First-principles data

We ran r²SCAN+U on TiV3O8 [Cc] and found that its magnetization M is 0.25 Bohr magnetons per atom. When Tl2MoCl6 [I4/mmm] is calculated with r²SCAN+U+rVV10, the magnetization M is 0.00 Bohr magnetons per atom. We ran r²SCAN+U on sarcopside-type Co3(PO4)2 [P21/c] and found that its magnetization M is 0.23 Bohr magnetons per atom. When GdPdSb2 [P4/nmm, no. 129] is calculated with DFT-r2SCAN, the magnetization M is 0.00 Bohr magnetons per atom. We ran r²SCAN+U on Ca2MnRhO6 [P21/m] and found that its magnetization M is 0.20 Bohr magnetons per atom. We ran DFT-r2SCAN on LiEuH3 [Pm-3m] and found that its magnetization M is 1.40 Bohr magnetons per atom. When poitevinite (CuSO4·H2O) is calculated with DFT-r2SCAN, the magnetization M is 0.00 Bohr magnetons per atom. When CaVSiO5 [C2/c, no. 15] is calculated with r²SCAN+U, the magnetization M is 0.00 Bohr magnetons per atom. When Sr2FeN2 [P-1, no. 2] is calculated with DFT-r2SCAN, the magnetization M is 0.08 Bohr magnetons per atom. When Pd2CrO6 [P-1] is calculated with r²SCAN+rVV10, the magnetization M is 0.22 Bohr magnetons per atom. We ran r²SCAN+U on double perovskite Ca2FeOsO6 and found that its magnetization M is 0.20 Bohr magnetons per atom. We ran DFT-r2SCAN on EuIrSn2 [Cmcm] and found that its magnetization M is 0.00 Bohr magnetons per atom. We ran r²SCAN+U on strontium iron niobate [P21/c, no. 14] and found that its magnetization M is 0.00 Bohr magnetons per atom. When ZnAlCrO4 [Imma, no. 74] is calculated with r²SCAN+U, the magnetization M is 0.00 Bohr magnetons per atom. We ran r²SCAN+U on Sr2MnSbO6 [I4/m, no. 87] and found that its magnetization M is 0.40 Bohr magnetons per atom. We ran r²SCAN+U on CuMnAsO6 [P-31c, no. 163] and found that its magnetization M is 0.11 Bohr magnetons per atom.